First-principles data

Q: What does PBEsol on HSE06 geometries give for a missing Si atom paired with the F interstitial in 4H-SiC (4H polytype, charge -1, spin 1, on the hexagonal site of Si, about Cs symmetry, nucleus: Si with 4 C at 1.81 to 1.91 Å, 1.81 Å from the atom with the most spin, mean of 2 alike) (remark: the isotropic part lacks core polarization)?
A: The ²⁹Si isotropic hyperfine coupling constant is 9.77 MHz and the A_dip(²⁹Si) (A∥ = A_iso + 2A_dip) is -0.27 MHz.

Q: What does r²SCAN on HSE06 geometries give for interstitial Fe next to interstitial H in diamond cubic Si (Fd-3m) (charge +2, spin 3/2, about Cs symmetry, nucleus: Si with 4 Si at 2.34 to 2.36 Å, 4.54 Å from the atom with the most spin) (remark: the isotropic part lacks core polarization)?
A: The ²⁹Si isotropic hyperfine coupling constant is -3.32 MHz and the A_dip(²⁹Si) (A∥ = A_iso + 2A_dip) is -0.73 MHz.

Task: estimate the PBEsol on HSE06 geometries result for the Fe interstitial in β-Si3N4 (No. 176) (charge -2, spin 1, about Cs symmetry, nucleus: Si with 4 N at 1.79 to 1.89 Å and 1 Fe at 2.29 Å, 2.29 Å from the atom with the most spin, mean of 2 alike) (remark: the isotropic part lacks core polarization).
Answer: ²⁹Si isotropic hyperfine coupling constant 44.8 MHz and A_dip(²⁹Si) (A∥ = A_iso + 2A_dip) 1.04 MHz

Q: What does r²SCAN on HSE06 geometries give for a N antisite on the O site paired with a missing O atom in sinoite (Si2N2O) (charge +2, spin 1/2, about Cs symmetry, nucleus: Si with 1 O at 1.62 Å and 3 N at 1.71 to 1.73 Å, 3.88 Å from the atom with the most spin, mean of 2 alike) (remark: the isotropic part lacks core polarization)?
A: The ²⁹Si isotropic hyperfine coupling constant is 1.88 MHz and the A_dip(²⁹Si) (A∥ = A_iso + 2A_dip) is -0.31 MHz.

Task: estimate the hybrid DFT (HSE06) result for interstitial Fe in α-quartz SiO2 (P3221) (charge +2, spin 2, about C1 symmetry, nucleus: Si with 4 O at 1.60 to 1.68 Å, 3.6 Å from the atom with the most spin) (remark: the isotropic part lacks core polarization).
Answer: ²⁹Si isotropic hyperfine coupling constant -1.20 MHz and A_dip(²⁹Si) (A∥ = A_iso + 2A_dip) -0.37 MHz

Task: estimate the DD-PBE0 on HSE06 geometries result for Si on In's site next to interstitial O in bixbyite In2O3 (Ia-3) (charge +2, spin 1/2, on the In site with 6 O at a mean 2.19 Å, about C1 symmetry, nucleus: Si with 6 O at 1.73 to 1.92 Å, part of the defect, 1.87 Å from the atom with the most spin) (remark: the isotropic part lacks core polarization).
Answer: ²⁹Si isotropic hyperfine coupling constant 13.1 MHz and A_dip(²⁹Si) (A∥ = A_iso + 2A_dip) -0.40 MHz

Q: What does PBEsol on HSE06 geometries give for a N dopant on an O site paired with the H interstitial in hafnon (HfSiO4) (charge +1, spin 1/2, about C1 symmetry, nucleus: Si with 3 O at 1.60 to 1.61 Å and 1 N at 1.75 Å, 1.75 Å from the atom with the most spin) (remark: this charge is never the stable one; the isotropic part lacks core polarization)?
A: The ²⁹Si isotropic hyperfine coupling constant is 24.2 MHz and the A_dip(²⁹Si) (A∥ = A_iso + 2A_dip) is -0.25 MHz.